Calculated properties

ordered Sn0.125Ge0.75Si0.125 in P3m1, #156, Vac_Sn⁰ center, 32-site supercell
functional: DFT-LDA
mean density of states in a window of roughly ±0.4 eV centred on E_F: 0.196 states/eV per atom

Nb2Hf3C5 in C2/m, #12
functional: rev-vdW-DF2
mean density of states in a window of roughly ±0.4 eV centred on E_F: 0.279 states/eV per atom

CoTi in P4/mmm, #123
functional: GGA-PBEsol
mean density of states in a window of roughly ±0.4 eV centred on E_F: 1.072 states/eV per atom
spin polarization P close to the Fermi level: 14.02 %
maximum local spin moment: 0.667 μ_B

TiAlO3 in R3c
functional: LAK
mean density of states in a window of roughly ±0.4 eV centred on E_F: 0.484 states/eV per atom
spin polarization P close to the Fermi level: 99.93 %
maximum local spin moment: 0.900 μ_B

TaSiC2 in P3m1, #156, B_Si center, x_B = 11.1%
functional: optB88-vdW
mean density of states in a window of roughly ±0.4 eV centred on E_F: 0.414 states/eV per atom

TiMo7N8 in P3m1, P substituting for N (site 2 of 4), 1 in 16
functional: GGA-PBEsol
mean density of states in a window of roughly ±0.4 eV centred on E_F: 0.436 states/eV per atom

TaSi2C2Sn in Imm2, N substituting for C (next to 4 Si), 25% N
functional: GGA-PBEsol
mean density of states in a window of roughly ±0.4 eV centred on E_F: 0.206 states/eV per atom

ZnLiSb in Pmmn, #59, Cd_Li center, doped at 1 in 8, biaxially strained by +0.5% in the (100) plane
functional: vdW-DF-C09
mean density of states in a window of roughly ±0.4 eV centred on E_F: 0.137 states/eV per atom